Relaxed structures from a DFT study of a Ga dangling bond (backed by two As and one O) near the interface of Al2O3 on cation-terminated In0.5Ga0.5As(001)

They can include metastable forms and reference structures, such as a clean host or a free molecule. Learned potentials proposed many of the starting structures, and made any amorphous part.

A reaction's end (Al58As48Ga28H3In28O98, charge -1), relaxed in r2SCAN:
263
Lattice="11.849 0 0 0 11.7451 0 0.4268 0.5867 31.418" pbc="T T T"
In 0.436 0.107 0.027
Ga 9.196 3.107 0.065
O 7.942 10.62 0.104
In 11.364 6.613 0.321
In 6.189 0.041 0.459
Ga 2.264 3.711 0.842
Ga 2.917 9.182 0.884
Ga 8.947 9.266 0.921
As 4.177 5.039 1.519
As 7.64 1.872 1.631
As 10.185 4.739 1.716
As 7.393 7.581 1.751
As 1.543 1.657 1.895
As 1.447 7.566 1.877
As 10.515 10.845 1.886
As 4.413 10.691 2.016
In 5.876 3.472 2.876
Ga 8.946 0.407 3.216
In 11.778 3.273 3.245
Ga 8.77 6.215 3.222
Ga 2.86 6.111 3.294
Ga 3.024 0.427 3.425
In 5.997 9.054 3.352
In 11.875 9.223 3.352
As 4.467 1.961 4.661
As 7.452 4.702 4.66
As 4.254 7.653 4.726
As 10.238 7.659 4.696
As 7.584 10.645 4.712
As 10.215 1.849 4.77
As 1.543 4.682 4.79
As 1.674 10.626 4.815
In 5.972 0.385 6.136
In 5.91 6.203 6.147
In 11.861 0.365 6.189
Ga 3.012 3.271 6.182
Ga 8.835 3.299 6.184
In 11.827 6.227 6.2
Ga 3 9.134 6.244
Ga 8.91 9.147 6.161
As 7.533 7.673 7.627
As 4.388 10.639 7.642
As 10.278 10.603 7.647
As 1.646 1.808 7.656
As 7.541 1.806 7.687
As 4.353 4.738 7.665
As 10.234 4.74 7.657
As 1.612 7.669 7.68
Ga 3.004 0.328 9.105
Ga 8.93 0.325 9.109
In 5.955 3.286 9.138
In 11.872 3.275 9.099
Ga 2.992 6.198 9.106
Ga 8.897 6.216 9.101
In 11.861 9.143 9.126
In 5.96 9.15 9.107
As 4.364 1.794 10.587
As 10.308 1.778 10.59
As 1.619 4.755 10.575
As 7.57 4.757 10.602
As 4.381 7.638 10.576
As 10.289 7.64 10.594
As 1.625 10.61 10.575
As 7.579 10.59 10.586
In 6.016 0.359 12.032
Ga 2.989 3.281 12.001
Ga 8.96 3.284 12.023
Ga 2.973 9.092 11.976
Ga 8.925 9.095 12.04
In 11.898 0.313 12.084
In 5.998 6.216 12.093
In 11.897 6.199 12.092
As 4.373 10.55 13.363
As 1.63 1.866 13.496
As 7.61 1.856 13.501
As 4.379 4.702 13.494
As 10.287 10.532 13.512
As 10.337 4.685 13.564
As 7.629 7.637 13.596
As 1.642 7.69 13.559
Ga 3.054 0.316 14.746
Ga 8.977 0.344 14.9
Ga 3.03 6.165 14.937
In 5.968 9.191 14.901
In 5.947 3.241 15.002
In 11.92 3.264 15.115
Ga 8.997 6.107 15.072
In 11.787 9.036 15.069
As 1.602 10.734 16.209
As 4.504 1.494 16.32
As 7.465 10.794 16.316
As 4.492 7.599 16.377
As 10.372 1.619 16.505
As 7.63 4.572 16.529
As 1.771 4.742 16.498
As 10.38 7.464 16.687
Ga 2.9 9.087 17.4
Ga 8.768 9.138 17.497
Ga 3.089 2.934 17.614
In 6.41 6.48 17.787
In 0.432 0.51 18.02
Ga 8.886 2.861 18.002
O 1.544 8.021 18.153
In 6.109 0.418 18.271
In 0.5 6.212 18.313
O 7.389 8.188 18.387
O 1.652 2.136 18.573
O 7.894 1.506 18.913
O 4.37 3.339 18.928
H 9.642 3.763 19.015
O 2.839 10.039 19.089
O 8.785 10.174 19.13
O 3.425 6.031 19.505
O 4.366 0.705 19.579
Al 1.395 8.996 19.595
O 5.758 10.253 19.683
O 0.788 4.634 19.76
Al 4.63 4.841 19.775
O 6.117 5.838 19.781
Al 7.255 9.312 19.766
O 11.541 9.335 19.84
O 11.716 11.76 19.955
Al 1.204 2.963 20.061
Al 10.242 10.645 20.127
Al 4.081 10.792 20.139
O 11.845 6.961 20.471
Al 4.425 2.248 20.557
Al 8.077 1.464 20.731
O 11.516 2.501 20.791
O 6.331 2.19 20.875
O 2.322 8.319 20.946
Al 3.164 6.817 20.994
O 9.638 0.486 21.108
O 2.655 2.93 21.078
Al 0.531 5.515 21.247
O 7.256 8.209 21.191
Al 11.063 8.343 21.339
O 4.817 4.017 21.358
Al 6.261 6.711 21.353
O 9.645 9.551 21.423
O 8.627 3.088 21.483
Al 11.482 0.852 21.637
O 3.256 10.605 21.798
Al 10.357 3.284 21.924
Al 6.768 3.674 21.889
O 7.403 11.898 21.884
O 2.195 5.66 21.989
O 4.618 6.928 21.985
O 4.366 1.187 22.143
O 11.034 4.901 22.223
O 6.993 5.422 22.333
O 1.319 0.911 22.366
Al 3.137 4.072 22.429
O 9.961 7.383 22.463
Al 8.553 8.539 22.493
O 0.4 9.041 22.521
Al 2.218 9.237 22.475
Al 6.047 1.066 22.576
Al 9.04 11.455 22.786
Al 2.942 12.097 22.8
O 10.924 11.423 23.03
O 11.082 2.281 23.206
O 6.582 2.67 23.331
Al 10.359 6.023 23.486
O 1.671 3.733 23.595
O 2.94 8.081 23.636
O 4.227 4.733 23.687
O 8.598 9.939 23.671
Al 1.122 2.041 23.775
Al 3.866 6.541 23.805
O 7.662 7.652 23.816
Al 11.867 10.206 23.825
O 8.893 1.143 23.913
Al 7.362 5.948 24.018
O 1.852 10.313 24.072
O 9.029 5.127 24.181
O 2.873 1.282 24.332
O 6.226 12.171 24.337
O 11.836 6.331 24.436
Al 7.386 1.744 24.574
Al 1.266 5.08 24.739
O 5.332 6.768 24.75
Al 10.389 1.619 24.854
Al 8.223 8.896 25.094
Al 2.464 8.962 25.106
O 12.167 1.387 25.192
Al 5.112 4.66 25.243
O 6.88 4.748 25.215
O 11.08 9.509 25.23
O 2.714 5.912 25.265
O 6.398 9.5 25.37
O 9.545 7.507 25.522
Al 8.631 4.088 25.648
O 10.332 3.303 25.726
Al 11.478 7.733 25.707
Al 6.12 11.184 25.812
Al 3.767 1.447 25.86
Al 5.446 8.121 25.912
O 7.905 2.476 26.036
O 4.707 3.006 25.951
O 1.311 8.28 26.215
O 3.786 8.734 26.222
O 9.821 12.172 26.212
O 1.123 4.259 26.306
O 4.623 11.772 26.5
O 8.64 9.644 26.686
Al 10.337 10.447 26.7
Al 0.809 0.994 26.809
O 4.625 5.324 26.929
Al 9.449 6.616 27.044
O 12.165 11.12 27.037
O 2.459 1.466 27.092
Al 11.492 3.626 27.069
Al 2.7 5.073 27.05
O 11.214 6.542 27.059
O 6.644 7.433 27.062
O 8.846 4.983 27.174
O 6.999 11.999 27.157
Al 8.536 1.175 27.3
Al 2.664 8.06 27.615
Al 4.965 3.617 27.724
O 11.643 2.027 27.832
O 1.971 6.415 27.999
Al 7.656 8.783 28.039
O 3.209 3.773 28.228
Al 5.71 6.29 28.152
O 10.863 9.417 28.216
Al 5.476 12.024 28.341
O 8.995 2.55 28.426
O 6.42 4.527 28.432
O 8.917 7.429 28.443
O 4.226 7.523 28.407
O 6.066 9.675 28.434
O 4.982 2.037 28.464
Al 12.155 6.18 28.483
Al 8.195 4.114 28.62
Al 0.411 10.381 28.61
Al 3.142 1.904 28.726
O 11.831 4.451 28.669
O 2.005 9.486 28.694
O 9.296 11.951 28.754
O 3.762 11.849 29.108
Al 10.564 1.407 29.155
Al 10.009 8.446 29.474
Al 5.244 8.506 29.469
O 8.449 9.458 29.512
O 6.27 7.074 29.722
O 11.469 7.177 29.7
O 11.798 11.762 29.667
Al 3.068 10.439 29.769
Al 8.13 11.123 29.777
O 6.577 12 29.811
O 1.851 2.143 29.948
Al 0.7 3.494 30.014
O 8.754 4.651 30.183
O 10.995 2.59 30.557
H 5.132 2.707 30.647
O 4.204 9.343 30.61
O 1.367 4.718 31.089
O 10.418 8.798 31.208
O 2.171 10.803 31.236
H 5.016 2.939 31.353
In 7.134 5.931 31.374

A reaction's end (Al58As48Ga28H3In28O98, charge -1), relaxed in HSE06:
263
Lattice="11.849 0 0 0 11.7451 0 0.4268 0.5867 31.418" pbc="T T T"
In 0.441 0.133 0.026
Ga 9.151 3.151 0.032
O 7.903 10.61 0.087
Ga 2.616 3.402 0.311
In 6.294 5.828 0.304
In 11.385 6.575 0.303
In 6.174 0.068 0.433
H 7.152 4.427 0.855
Ga 2.899 9.193 0.861
Ga 8.969 9.293 0.854
As 7.627 1.863 1.642
As 10.21 4.722 1.704
As 4.148 4.903 1.663
As 1.612 1.704 1.829
As 1.465 7.548 1.862
As 7.45 7.649 1.859
As 10.52 10.83 1.884
As 4.409 10.693 1.992
In 5.858 3.366 2.986
Ga 8.959 0.412 3.211
In 11.858 3.264 3.152
Ga 8.818 6.145 3.236
Ga 2.92 6.161 3.315
In 11.877 9.192 3.34
Ga 2.975 0.411 3.382
In 5.944 9.096 3.386
As 4.43 1.883 4.702
As 10.264 1.873 4.726
As 1.571 4.682 4.743
As 7.456 4.676 4.676
As 10.249 7.636 4.696
As 7.596 10.641 4.704
As 4.273 7.665 4.779
As 1.657 10.608 4.807
In 5.979 0.352 6.157
In 11.854 0.364 6.167
Ga 3.004 3.265 6.177
Ga 8.869 3.28 6.172
In 5.932 6.187 6.164
In 11.853 6.199 6.179
Ga 8.919 9.133 6.157
Ga 2.987 9.146 6.264
As 7.54 7.668 7.634
As 10.287 10.599 7.637
As 1.634 1.798 7.652
As 7.554 1.796 7.676
As 4.358 4.725 7.662
As 10.259 4.728 7.651
As 1.606 7.655 7.679
As 4.392 10.626 7.665
Ga 3.004 0.33 9.109
Ga 8.933 0.313 9.108
In 5.962 3.272 9.127
In 11.876 3.261 9.106
Ga 2.996 6.187 9.107
Ga 8.917 6.208 9.097
In 5.963 9.133 9.121
In 11.862 9.136 9.12
As 4.375 1.79 10.588
As 10.313 1.766 10.592
As 1.618 4.745 10.579
As 7.573 4.747 10.588
As 4.386 7.624 10.584
As 10.299 7.636 10.595
As 1.622 10.603 10.572
As 7.577 10.582 10.588
In 6.017 0.35 12.035
Ga 2.995 3.274 12.006
Ga 8.96 3.274 12.022
Ga 2.975 9.087 11.98
Ga 8.927 9.089 12.043
In 11.902 0.305 12.086
In 6.006 6.201 12.091
In 11.904 6.195 12.093
As 4.377 10.547 13.37
As 7.605 1.848 13.503
As 1.631 1.856 13.501
As 4.387 4.696 13.496
As 10.292 10.528 13.514
As 10.341 4.683 13.558
As 7.626 7.629 13.595
As 1.64 7.685 13.563
Ga 3.056 0.309 14.763
Ga 8.975 0.336 14.905
Ga 3.035 6.16 14.942
In 5.97 9.185 14.903
In 5.949 3.237 15.004
In 11.92 3.265 15.107
Ga 9.001 6.103 15.073
In 11.793 9.039 15.07
As 1.595 10.733 16.229
As 4.513 1.496 16.332
As 7.462 10.782 16.324
As 4.497 7.597 16.379
As 10.372 1.629 16.498
As 7.625 4.574 16.528
As 1.766 4.734 16.5
As 10.392 7.46 16.681
Ga 2.899 9.079 17.414
Ga 8.77 9.123 17.504
Ga 3.088 2.93 17.631
In 6.406 6.475 17.797
In 0.418 0.526 18.021
Ga 8.873 2.854 18.007
O 1.545 8.014 18.168
In 6.112 0.409 18.277
In 0.508 6.208 18.317
O 7.387 8.178 18.389
O 1.647 2.136 18.582
O 7.884 1.498 18.918
O 4.365 3.338 18.944
H 9.627 3.763 19.019
O 2.854 10.022 19.101
O 8.794 10.153 19.132
O 3.423 6.024 19.527
O 4.38 0.699 19.584
Al 1.405 8.986 19.612
O 5.769 10.254 19.686
O 0.781 4.63 19.762
Al 4.624 4.835 19.797
O 6.106 5.835 19.782
Al 7.258 9.302 19.768
O 11.558 9.338 19.865
O 11.697 11.764 19.939
Al 1.207 2.963 20.074
Al 10.245 10.635 20.137
Al 4.09 10.789 20.148
O 11.845 6.955 20.469
Al 4.43 2.243 20.569
Al 8.077 1.458 20.739
O 11.52 2.496 20.797
O 6.334 2.188 20.88
Al 3.164 6.809 21.014
O 2.329 8.314 20.96
O 9.636 0.475 21.11
O 2.659 2.931 21.089
Al 0.528 5.511 21.248
O 7.254 8.197 21.188
Al 11.069 8.335 21.348
O 4.82 4.007 21.372
Al 6.259 6.7 21.358
O 9.645 9.532 21.421
O 8.632 3.078 21.483
Al 11.479 0.846 21.639
O 3.255 10.606 21.803
Al 10.359 3.274 21.928
Al 6.77 3.66 21.897
O 7.407 11.896 21.886
O 2.187 5.654 21.995
O 4.621 6.922 21.995
O 4.373 1.174 22.145
O 11.034 4.893 22.224
O 7.001 5.41 22.326
O 1.318 0.907 22.368
Al 3.134 4.074 22.442
O 9.96 7.372 22.462
Al 8.552 8.525 22.49
O 0.404 9.025 22.533
Al 2.219 9.237 22.484
Al 6.053 1.056 22.582
Al 9.043 11.445 22.785
Al 2.941 12.1 22.802
O 10.929 11.404 23.014
O 11.082 2.27 23.206
O 6.592 2.652 23.332
Al 10.361 6.016 23.486
O 1.669 3.729 23.601
O 2.945 8.082 23.641
O 4.224 4.746 23.692
O 8.592 9.925 23.662
Al 1.12 2.035 23.778
Al 3.865 6.545 23.82
O 7.654 7.641 23.811
Al 11.868 10.197 23.825
O 8.905 1.127 23.911
Al 7.389 5.931 24.005
O 1.851 10.306 24.071
O 9.036 5.117 24.181
O 2.872 1.284 24.332
O 6.24 12.153 24.337
O 11.83 6.331 24.437
Al 7.399 1.724 24.568
Al 1.258 5.079 24.737
O 5.31 6.771 24.788
Al 10.384 1.621 24.865
Al 8.22 8.891 25.09
Al 2.46 8.958 25.107
O 12.161 1.388 25.196
O 6.878 4.757 25.205
O 11.078 9.51 25.232
Al 5.107 4.694 25.256
O 2.704 5.907 25.265
O 6.396 9.487 25.4
O 9.533 7.505 25.52
O 10.321 3.302 25.723
Al 8.621 4.084 25.657
Al 11.47 7.736 25.707
Al 6.12 11.181 25.823
Al 3.761 1.472 25.867
O 4.692 3.036 25.95
O 7.903 2.471 26.02
Al 5.434 8.114 25.957
O 1.305 8.281 26.209
O 3.774 8.747 26.232
O 9.813 12.175 26.216
O 1.099 4.271 26.302
O 4.628 11.797 26.497
O 8.645 9.647 26.677
Al 10.338 10.456 26.701
Al 0.801 1.006 26.817
O 4.611 5.343 26.945
Al 2.684 5.08 27.04
Al 9.441 6.616 27.043
O 12.15 11.134 27.048
O 2.452 1.471 27.091
Al 11.474 3.627 27.066
O 11.203 6.559 27.06
O 6.624 7.43 27.124
O 8.831 4.989 27.171
O 6.995 12.005 27.163
Al 8.53 1.189 27.302
Al 2.646 8.07 27.613
Al 4.944 3.64 27.729
O 11.619 2.031 27.828
O 1.964 6.425 27.991
Al 7.675 8.796 28.03
O 3.181 3.78 28.198
Al 5.691 6.28 28.193
O 10.86 9.425 28.219
Al 5.462 12.079 28.329
O 4.966 2.062 28.447
O 8.964 2.561 28.416
O 6.399 4.552 28.44
O 8.913 7.439 28.437
O 4.217 7.537 28.404
O 6.096 9.668 28.442
Al 12.151 6.175 28.472
Al 8.181 4.138 28.644
Al 0.394 10.399 28.62
Al 3.134 1.935 28.73
O 11.805 4.456 28.654
O 1.994 9.507 28.687
O 9.278 11.965 28.759
O 3.761 11.87 29.1
Al 10.549 1.417 29.161
Al 5.218 8.54 29.444
Al 10.017 8.437 29.466
O 8.461 9.462 29.512
O 11.487 7.18 29.694
O 11.771 11.761 29.689
O 6.172 7.078 29.833
Al 3.054 10.469 29.754
Al 8.101 11.125 29.753
O 6.557 12.013 29.803
O 1.789 2.116 29.897
Al 0.668 3.491 29.997
O 8.769 4.673 30.163
O 10.968 2.595 30.554
O 4.188 9.368 30.59
H 4.139 3.38 30.784
O 1.443 4.651 31.048
O 10.411 8.759 31.208
O 2.161 10.816 31.225

A reaction's end (Al58As48Ga28H3In28O98, charge -1), relaxed in HSE06:
263
Lattice="11.849 0 0 0 11.7451 0 0.4268 0.5867 31.418" pbc="T T T"
In 0.442 0.096 0.021
Ga 9.186 3.102 0.057
O 7.919 10.602 0.097
In 11.345 6.611 0.323
In 6.188 0.029 0.46
Ga 2.258 3.698 0.846
Ga 2.916 9.171 0.861
Ga 8.928 9.254 0.912
As 4.167 5.026 1.543
As 7.628 1.866 1.632
As 10.177 4.732 1.716
As 7.375 7.581 1.77
As 1.525 1.646 1.898
As 1.437 7.563 1.871
As 10.509 10.832 1.876
As 4.41 10.678 2.014
In 5.869 3.459 2.89
Ga 8.943 0.401 3.212
In 11.765 3.267 3.246
Ga 8.763 6.211 3.225
Ga 2.848 6.112 3.303
In 11.867 9.217 3.349
Ga 3.017 0.415 3.421
In 5.989 9.056 3.365
As 4.461 1.948 4.665
As 7.442 4.696 4.664
As 4.25 7.649 4.735
As 10.238 7.654 4.698
As 7.576 10.647 4.717
As 10.212 1.841 4.773
As 1.526 4.677 4.791
As 1.661 10.619 4.815
In 5.965 0.381 6.142
In 5.904 6.197 6.15
In 11.855 0.359 6.189
Ga 3.003 3.265 6.182
Ga 8.828 3.293 6.185
In 11.819 6.222 6.204
Ga 2.991 9.13 6.248
Ga 8.906 9.143 6.162
As 7.523 7.669 7.628
As 4.385 10.634 7.646
As 10.277 10.599 7.649
As 1.634 1.802 7.659
As 7.53 1.802 7.691
As 4.349 4.732 7.666
As 10.232 4.734 7.66
As 1.6 7.663 7.684
Ga 2.998 0.324 9.108
Ga 8.924 0.32 9.112
In 5.947 3.283 9.14
In 11.866 3.271 9.101
Ga 2.987 6.193 9.11
Ga 8.892 6.213 9.103
In 5.955 9.145 9.108
In 11.856 9.14 9.129
As 4.363 1.79 10.59
As 10.307 1.774 10.592
As 1.609 4.749 10.579
As 7.56 4.752 10.602
As 4.381 7.634 10.579
As 10.288 7.637 10.596
As 1.617 10.606 10.579
As 7.569 10.586 10.588
In 6.01 0.354 12.034
Ga 2.984 3.275 12.005
Ga 8.954 3.279 12.024
Ga 2.97 9.09 11.981
Ga 8.92 9.093 12.042
In 11.895 0.311 12.087
In 5.994 6.213 12.094
In 11.895 6.198 12.092
As 4.372 10.55 13.371
As 7.6 1.849 13.504
As 1.624 1.859 13.504
As 4.379 4.699 13.495
As 10.286 10.532 13.513
As 10.336 4.686 13.56
As 7.621 7.634 13.598
As 1.635 7.686 13.562
Ga 3.052 0.312 14.761
Ga 8.971 0.339 14.905
Ga 3.029 6.161 14.941
In 5.965 9.189 14.902
In 5.944 3.241 15
In 11.915 3.268 15.109
Ga 8.996 6.105 15.073
In 11.788 9.041 15.066
As 1.592 10.733 16.226
As 4.513 1.498 16.329
As 7.461 10.782 16.325
As 4.495 7.597 16.376
As 10.369 1.631 16.5
As 7.621 4.574 16.527
As 1.765 4.734 16.501
As 10.39 7.461 16.68
Ga 2.898 9.08 17.408
Ga 8.77 9.122 17.503
Ga 3.089 2.93 17.629
In 6.404 6.476 17.794
In 0.416 0.526 18.016
Ga 8.871 2.858 18.007
O 1.547 8.013 18.164
In 6.114 0.41 18.271
In 0.504 6.209 18.314
O 7.389 8.176 18.39
O 1.649 2.134 18.581
O 7.884 1.5 18.921
O 4.368 3.334 18.943
H 9.623 3.767 19.022
O 2.856 10.023 19.096
O 8.795 10.153 19.132
O 3.429 6.021 19.522
O 4.386 0.697 19.584
Al 1.408 8.987 19.606
O 5.771 10.249 19.688
O 0.783 4.629 19.761
Al 4.629 4.832 19.793
O 6.112 5.832 19.781
Al 7.261 9.3 19.767
O 11.562 9.337 19.861
O 11.697 11.763 19.936
Al 1.209 2.962 20.07
Al 10.247 10.633 20.134
Al 4.094 10.786 20.143
O 11.848 6.954 20.467
Al 4.433 2.241 20.566
Al 8.079 1.459 20.74
O 11.523 2.495 20.797
O 6.337 2.189 20.885
Al 3.167 6.807 21.007
O 2.332 8.311 20.953
O 9.638 0.474 21.112
O 2.661 2.928 21.086
Al 0.53 5.51 21.246
O 7.259 8.195 21.19
Al 11.073 8.335 21.344
O 4.821 4.007 21.37
Al 6.264 6.698 21.354
O 9.65 9.53 21.418
O 8.636 3.079 21.485
Al 11.482 0.843 21.633
O 3.259 10.604 21.798
Al 10.363 3.275 21.927
Al 6.776 3.663 21.897
O 7.411 11.901 21.895
O 2.191 5.652 21.992
O 4.623 6.917 21.989
O 4.376 1.176 22.146
O 11.037 4.894 22.224
O 7.002 5.412 22.33
O 1.321 0.906 22.364
Al 3.138 4.071 22.435
O 9.968 7.373 22.463
Al 8.56 8.526 22.49
O 0.409 9.026 22.527
Al 2.224 9.234 22.477
Al 6.055 1.064 22.584
Al 9.048 11.449 22.788
Al 2.944 12.096 22.797
O 10.934 11.407 23.015
O 11.086 2.274 23.208
O 6.597 2.66 23.336
Al 10.367 6.018 23.488
O 1.677 3.727 23.601
O 2.947 8.076 23.632
O 4.227 4.737 23.69
O 8.604 9.927 23.662
Al 1.122 2.036 23.77
Al 3.872 6.54 23.811
O 7.666 7.644 23.815
Al 11.874 10.196 23.819
O 8.91 1.128 23.92
Al 7.381 5.938 24.011
O 1.857 10.303 24.064
O 9.038 5.121 24.181
O 2.876 1.275 24.33
O 6.24 12.166 24.344
O 11.841 6.324 24.438
Al 7.404 1.732 24.572
Al 1.273 5.077 24.739
O 5.327 6.769 24.764
Al 10.393 1.624 24.865
Al 8.228 8.892 25.09
Al 2.467 8.954 25.097
O 12.169 1.391 25.192
Al 5.115 4.677 25.246
O 6.885 4.75 25.207
O 11.091 9.507 25.229
O 2.717 5.909 25.266
O 6.404 9.502 25.38
O 9.554 7.504 25.515
O 10.339 3.306 25.729
Al 8.637 4.087 25.65
Al 11.484 7.731 25.703
Al 6.13 11.186 25.824
Al 3.77 1.458 25.857
Al 5.448 8.124 25.924
O 7.92 2.474 26.026
O 4.703 3.019 25.951
O 1.317 8.276 26.206
O 3.787 8.746 26.212
O 9.831 12.174 26.222
O 1.123 4.269 26.307
O 4.639 11.795 26.505
O 8.653 9.643 26.675
Al 10.348 10.447 26.695
Al 0.81 1.001 26.807
O 4.627 5.33 26.932
Al 2.7 5.081 27.048
Al 9.454 6.623 27.04
O 12.169 11.128 27.033
O 2.461 1.469 27.086
Al 11.496 3.632 27.07
O 11.217 6.552 27.061
O 6.656 7.432 27.06
O 8.85 4.99 27.168
O 7.007 12.008 27.165
Al 8.547 1.18 27.303
Al 2.668 8.067 27.603
Al 4.959 3.628 27.718
O 11.651 2.036 27.833
O 1.975 6.425 27.997
Al 7.669 8.785 28.032
Al 5.72 6.29 28.146
O 3.206 3.78 28.219
O 10.873 9.428 28.216
Al 5.477 12.058 28.339
O 9.003 2.56 28.41
O 6.423 4.528 28.416
O 8.927 7.435 28.438
O 4.233 7.533 28.381
O 6.089 9.662 28.436
O 4.976 2.058 28.473
Al 12.161 6.187 28.482
Al 8.196 4.117 28.611
Al 0.419 10.392 28.603
Al 3.139 1.915 28.718
O 11.838 4.458 28.667
O 2.012 9.5 28.678
O 9.291 11.97 28.768
O 3.768 11.859 29.097
Al 10.57 1.413 29.151
Al 5.251 8.499 29.455
Al 10.018 8.453 29.467
O 8.466 9.467 29.496
O 6.252 7.057 29.725
O 11.482 7.184 29.702
O 11.806 11.77 29.662
Al 3.08 10.446 29.751
Al 8.118 11.124 29.767
O 6.57 12.008 29.812
O 1.852 2.145 29.944
Al 0.699 3.492 30.011
O 8.742 4.635 30.178
O 10.989 2.595 30.55
O 4.204 9.34 30.59
H 5.155 2.765 30.657
O 1.367 4.702 31.092
O 10.401 8.779 31.21
O 2.184 10.806 31.218
H 5.106 3.04 31.355
In 7.123 5.919 31.387
